{"formula": "NaMgVO4", "sg": "Cmcm", "xc": "PBE", "direction-averaged hole mass mh (harmonic mean) [m_e]": 2.529}
{"formula": "Y3TaO7", "sg": "C2221", "case": "+3% biaxial strain in the (001) plane", "xc": "PBEsol", "direction-averaged hole mass mh (harmonic mean) [m_e]": 1.820, "elastic strain energy [meV per atom]": 16.71, "mean in-plane stress σ∥ (positive = tensile) [GPa]": 6.938}
{"formula": "Y2GeSnO7", "sg": "Cm, monoclinic", "case": "-1.5% biaxial strain in the (010) plane", "xc": "optB88-vdW", "remark": "doubtful", "direction-averaged hole mass mh (harmonic mean) [m_e]": 2.362}
{"formula": "YAl3B2N6", "sg": "P3m1, trigonal", "xc": "PBE", "direction-averaged hole mass mh (harmonic mean) [m_e]": 0.767}
{"formula": "Bi2Te3", "case": "free-standing 2D crystal", "xc": "PBEsol", "remark": "doubtful", "direction-averaged hole mass mh (harmonic mean) [m_e]": 0.517}
{"formula": "Ba2HfZrO6", "sg": "P4/mmm, tetragonal", "case": "-2.4% biaxial strain in the (110) plane", "xc": "PBEsol", "direction-averaged hole mass mh (harmonic mean) [m_e]": 1.226, "elastic strain energy [meV per atom]": 19.03, "mean in-plane stress σ∥ (positive = tensile) [GPa]": -8.889}
{"formula": "ordered W0.75Mo0.25Se2", "sg": "Imm2, orthorhombic", "case": "-0.5% biaxial strain in the (001) plane", "xc": "GFN1-xTB (tight binding)", "direction-averaged hole mass mh (harmonic mean) [m_e]": 0.728, "elastic strain energy [meV per atom]": 0.382, "mean in-plane stress σ∥ (positive = tensile) [GPa]": -0.654}
{"formula": "Bi2SeTe2", "case": "free-standing 2D crystal, +2% uniaxial strain in its plane, at right angles to a shortest lattice vector", "xc": "PBE", "direction-averaged hole mass mh (harmonic mean) [m_e]": 0.523, "elastic strain energy [meV per atom]": 2.018, "uniaxial stress as force per unit width (positive for tension) [N/m]": 1.007}
{"formula": "HgBr", "sg": "I4/mmm, tetragonal", "case": "+0.8% uniaxial strain along [100]", "xc": "rev-vdW-DF2", "remark": "doubtful", "direction-averaged hole mass mh (harmonic mean) [m_e]": 0.653}
{"formula": "ordered Mg0.25Zn0.75O", "sg": "P3m1, trigonal", "case": "-1.2% biaxial strain in the (11-20) plane", "xc": "AM05", "direction-averaged hole mass mh (harmonic mean) [m_e]": 0.809}
{"formula": "Ge2PBr", "case": "free-standing 2D crystal", "xc": "r2SCAN", "remark": "doubtful", "direction-averaged hole mass mh (harmonic mean) [m_e]": 0.377}
{"formula": "RbKMg2F6", "sg": "Fm-3m, cubic", "xc": "r2SCAN", "remark": "doubtful", "direction-averaged hole mass mh (harmonic mean) [m_e]": 2.526}
{"formula": "Sr3Ga2O5Cl2", "sg": "I4/mmm, tetragonal", "xc": "LDA", "direction-averaged hole mass mh (harmonic mean) [m_e]": 1.469}
{"formula": "In2GaAlS6", "sg": "P-6m2, hexagonal", "case": "at 3 GPa", "xc": "PBE", "direction-averaged hole mass mh (harmonic mean) [m_e]": 0.854}
{"formula": "rhombohedral KNbO3", "sg": "R3m", "xc": "r2SCAN", "remark": "doubtful", "direction-averaged hole mass mh (harmonic mean) [m_e]": 1.691}
{"formula": "H2ZnSO5", "sg": "P-1, triclinic", "case": "-1.2% biaxial strain in the (100) plane", "xc": "PBEsol", "direction-averaged hole mass mh (harmonic mean) [m_e]": 1.983, "elastic strain energy [meV per atom]": 1.612, "mean in-plane stress σ∥ (positive = tensile) [GPa]": -1.733}